First-principles data

According to PBEsol, Ag4In [Ccce] has a density of states within about 0.2 eV of the Fermi level of 0.280 states/eV per atom. According to r2SCAN, CoAgAl [P3m1] (+0.8% biaxial strain in the (0001) plane) has a density of states within about 0.2 eV of the Fermi level of 0.396 states/eV per atom, a mean Fermi velocity of 5.141 10⁵ m/s, a spin polarisation near the Fermi level of -8.99 %, a largest spin moment on one atom of 1.655 μB, an energy relative to the unstrained cell of 1.546 meV/atom and a mean in-plane stress, positive in tension of 2.071 GPa. At the rVV10 level, GaSe (gallium selenide) [#225] shows a density of states within about 0.2 eV of the Fermi level of 0.408 states/eV per atom and a mean Fermi velocity of 9.941 10⁵ m/s. At the PBE level, PrOCl [P4/nmm] (+3% biaxial strain in the (001) plane) shows a density of states within about 0.2 eV of the Fermi level of 4.009 states/eV per atom, a spin polarisation near the Fermi level of 100 % and a largest spin moment on one atom of 1.958 μB.